First-principles data

Formula & Space group & Method & Result \\
\hline
monoclinic VTi3N3 & Cm & DFT-PBEsol & E_f -1.6 eV/atom \\
orthorhombic AgYCsTe3 & Cmcm & optB86b-vdW & net magnetization 0.0 Bohr magnetons per atom \\
(0001)-oriented rhombohedral Mn2NiHgO6 surface & R-3 & r²SCAN+U & specific surface energy 0.5 J m⁻² \\
tetragonal NH4WO3 & P-4m2 & DFT-r2SCAN & bulk modulus B 221 GPa \\
(11-20)-oriented wurtzite BeTe surface & P63mc & DFT-r2SCAN & ionization energy 5.5 eV \\
(100)-oriented cubic BiMg23Sr6 surface & Fm-3m & DFT-r2SCAN & specific surface energy 0.6 J m⁻² \\
Mg2Zn3Ga & P63/mmc & DFT-r2SCAN & net magnetization 0.0 Bohr magnetons per atom \\
orthorhombic Pd8YCa7 & Pmm2 & DFT-r2SCAN & cell volume per atom 23 Å³/atom \\